DFT results

aniline on the clean Mo(110) surface, molecular adsorption, coverage 0.89 nm⁻²
functional: vdW-DF2
closest bonding distance of adsorbate C to surface Mo: 2.35 Å